hexagonal GaNbZr [P6₃/mmc, No. 194] was studied in r2SCAN meta-GGA, where its formation energy per atom equals -0.45 eV per atom.
monoclinic Ge₂Mn₁₃ [C2/m, No. 12] was studied in r2SCAN meta-GGA, where its formation energy per atom equals -0.05 eV per atom.
monoclinic Cu₂In₃La₃ [C2/m, No. 12] was studied in r2SCAN+rVV10, where its formation energy per atom equals -0.47 eV per atom.
Within r2SCAN meta-GGA, hexagonal Al₆CoGe₂ [P6̄2m, No. 189] is found to have a formation energy per atom of -0.11 eV per atom.
monoclinic Br₂Te₂Th [C2/m, No. 12] was studied in r2SCAN+rVV10, where its formation energy per atom equals -1.43 eV per atom.
CrP2Se6 [R3] was studied in r2SCAN+rVV10, where its formation energy per atom equals -0.28 eV per atom.
Within DFT (PBEsol), orthorhombic C₂MoU [Pnma, No. 62] is found to have a formation energy per atom of -0.34 eV per atom.
Within HSE06 hybrid DFT, trigonal Al₁₅O₄₈VW₈ [P312, No. 149] is found to have a formation energy per atom of -2.62 eV per atom.
Within r2SCANh, tetragonal As₈B₁₆BiP₇ [I4̄, No. 82] is found to have a formation energy per atom of -0.18 eV per atom.
rhombohedral C₃N₆Sc₂ [R3̄c, No. 167] was studied in HSE06 hybrid DFT, where its formation energy per atom equals -0.78 eV per atom.
orthorhombic Bi₂CoY₆ [Imm2, No. 44] was studied in r2SCAN+rVV10, where its formation energy per atom equals -0.56 eV per atom.
Within HSE06+D3, half-Heusler BeLiSb [F4̄3m, No. 216] is found to have a formation energy per atom of -0.39 eV per atom.
trigonal Ba₃La₂O₆ [P3̄m1, No. 164] was studied in r2SCAN meta-GGA, where its formation energy per atom equals -3.13 eV per atom.
orthorhombic NiPSn [Pbca, No. 61] was studied in r2SCAN meta-GGA, where its formation energy per atom equals -0.28 eV per atom.
tetragonal Ba₃O₆Tl₂ [I4/mmm, No. 139] was studied in r2SCAN meta-GGA, where its formation energy per atom equals -1.94 eV per atom.
Ta5Si3N [P63/mcm] was studied in r2SCAN meta-GGA, where its formation energy per atom equals -0.75 eV per atom.
Within r2SCAN meta-GGA, BaPt3Ag2 [P6/mmm] is found to have a formation energy per atom of -0.47 eV per atom.
Within DFT (PBEsol), CHf₂Sn MAX phase is found to have a formation energy per atom of -0.84 eV per atom.
MgGa2SiN4 [Pmn21] was studied in r2SCAN meta-GGA, where its formation energy per atom equals -1.00 eV per atom.
Within r2SCAN+rVV10, monoclinic Ag₂GeS₃SeZn [Cm, No. 8] is found to have a formation energy per atom of -0.42 eV per atom.
tetragonal HfReTi [P4/nmm, No. 129] was studied in r2SCAN meta-GGA, where its formation energy per atom equals -0.26 eV per atom.
Within r2SCAN meta-GGA, Ag3AsSe4 [I-42m] is found to have a formation energy per atom of -0.10 eV per atom.
orthorhombic Mg₁₁Mn₂O₁₃ [Immm, No. 71] was studied in HSE06 hybrid DFT, where its formation energy per atom equals -2.65 eV per atom.
hexagonal CrIr₃ [P6₃/mmc, No. 194] was studied in r2SCAN meta-GGA, where its formation energy per atom equals -0.21 eV per atom.